DFT results

Formula  Symmetry  Case  Theory  Maximum n-type power factor at 600 K (τ = 10 fs) [μW/(cm K²)]  Maximum p-type power factor at 600 K (τ = 10 fs) [μW/(cm K²)]
SrSnH6  R-3m, rhombohedral  temperature: 600, doping: 21  a relaxation time of 10 fs in r2SCAN with spin-orbit coupling  6.3  95.8
ScSCl  Pmmn, orthorhombic  temperature: 600, doping: 21  a relaxation time of 10 fs in r2SCAN with spin-orbit coupling  53.8  15.7